Calculated properties

DFT (r2SCAN) predicts that tetragonal Y₃InAs₃ [P4/nmm, no. 129] has an enthalpy of formation of -1.51 eV/atom. r2SCAN+rVV10 gives rhombohedral Ba₂Mg₂As₂S [R3̄m, no. 166] an enthalpy of formation of -1.52 eV/atom. DFT (r2SCAN) predicts that tetragonal Ca₅Pd₂As [I4/mcm, no. 140] has a total magnetic moment per atom of 0.00 μB per atom. DFT (r2SCAN) gives monoclinic ScCo₇Ga₁₆ [C2/m, no. 12] a mass per unit volume of 6.98 g/cm^3, a cohesive energy of 3.61 eV/atom and a DOS(EF) of 0.314 per eV per atom. DFT (r2SCAN) predicts that hexagonal Th₅Be₄Ga₂Si₅ [P6̄m2, no. 187] has a total magnetic moment per atom of 0.00 μB per atom. hybrid DFT (HSE06) gives tetragonal NiSi₃P₄ [I4̄2m, no. 121] a calculated Eg (direct) of 1.00 eV. DFT (PBEsol) gives the (001) surface of Zr14O3N13 [Pm] a surface energy γ of 0.12 J/m^2. r2SCAN, with faces that a learned potential relaxed and DFT didn't gives hexagonal HfMo₂O₈ [P6₃/m, no. 176] an energy of formation of a 5 nm nanocrystal based on surface slabs optimised with an ML potential instead of DFT of -2.436 eV/atom. DFT (r2SCAN) predicts that the (011) surface of KCuZrSe3 [Cmcm] has a surface energy γ of 0.39 J/m^2. r2SCAN+rVV10 predicts that Cd2GeTeSe3 [P1] has an enthalpy of formation of -0.48 eV/atom. G₀W₀@r2SCAN (with r2SCAN's spin-orbit coupling added) gives rhombohedral BaHf(BO₃)₂ [R3̄, no. 148] a calculated spin-orbit-corrected G0W0 minimum direct gap of 7.74 eV and a calculated energy difference between the lowest direct and fundamental quasiparticle gaps (G₀W₀ including spin–orbit coupling) of 0.02 eV. r2SCAN+rVV10 predicts that tetragonal Cs₇Ca₂H₁₁ [I4/mmm, no. 139] has a shear modulus of 10 GPa and a modulus of elasticity of 24 GPa. DFT (r2SCAN) gives the (110) tetragonal Y₂RuIr surface [P4/mmm, no. 123] a surface energy γ of 1.67 J/m^2. DFT (r2SCAN) predicts that trigonal Al₂Ti₃N₄ [P3̄m1, no. 164] has a total magnetic moment per atom of 0.00 μB per atom. DFT (r2SCAN) predicts that triclinic ordered NaHf₀.₇₅Ti₂.₂₅N₄ [P1, no. 1] has a mass per unit volume of 6.11 g/cm^3, an energy relative to competing phases of 43 meV per atom, a cohesive energy of 6.06 eV/atom and a DOS(EF) of 0.24 per eV per atom. rev-vdW-DF2 predicts that rhombohedral Bi₂TeS₂ [R3m, no. 160] has a volume of 28.7 A^3/atom.